Simulation summary

amorphous silicon nitride with excess silicon and 13 at.% incorporated H (SiN:H, simulated as Si52N56H16), reaction Si-Si + NH3 → Si-NH2 + H-Si of one molecule with one Si-Si bond, at one 2.34 Å bond picked as typical, with the attacked Si bonded to 3 N and 1 Si, and the leaving Si to 2 N and 2 Si at angles of 98°, 118° and 121° to the bond, at the transition state by r2SCAN+rVV10 (remark: the glass is a bond-switching model; other bonds change too; leaves out any barrier to the bond's final parting) → imaginary frequency (rest of the glass fixed) 1081 cm-1, Si···Si separation between the attacked centre and the departing atom 2.37 Å, Si–N_mol distance at the attacked Si 1.86 Å, N(molecule)–H(transferred) distance 1.45 Å, Si···H distance (leaving atom to transferred atom) 1.90 Å